DFT results

Formula, Symmetry, System, Functional, Result
Co7Cu, "C2/m, #12", "+1% uniaxial strain along [001], other dimensions held", DFT-PBEsol, average nearest-neighbor distance 2.447 Å; shortest center-to-vertex distance in the Cu coordination polyhedron 2.475 Å; maximum first-shell bond length around copper 2.506 Å
GeHf2C2Sn, "Imm2, #44", -, WC, density of states N(E) averaged over approximately EF ± 0.2 eV 0.254 states/eV per atom